1. orthorhombic CsRbPb2Bi2 (Imm2): hybrid DFT (HSE06) theoretical lowest direct band-gap energy E_dir 1.077 eV
2. orthorhombic Ag2GeSTe2 (Cmc21), (010) surface plane, 10.9 Å film: HSE12s theoretical lowest direct band-gap energy E_dir 1.236 eV
3. monoclinic SbSeCl (P21/m): HSE12s theoretical lowest direct band-gap energy E_dir 1.604 eV
4. tetragonal MgZn2Te3 (I-4m2), (100) surface plane, 10.9 Å film: HISS theoretical lowest direct band-gap energy E_dir 3.061 eV
5. orthorhombic Ca2CdAsBi (Cmc21): HISS theoretical lowest direct band-gap energy E_dir 1.099 eV
6. rhombohedral MgLa2HfO6 (R-3), (11-20) surface plane, 8.6 Å film: DFT (r2SCAN) theoretical lowest direct band-gap energy E_dir 4.172 eV
7. rhombohedral ZrHgS2 (R-3m), (11-20) surface plane, 7.2 Å film: GW (G0W0@r2SCAN) theoretical lowest direct band-gap energy E_dir 2.906 eV
8. monoclinic KAuS3 (C2/c), (001) surface plane, 13.8 Å film: HISS theoretical lowest direct band-gap energy E_dir 3.589 eV